Calculated properties

- VW (Imma): r²SCAN energy of formation -0.1 eV per atom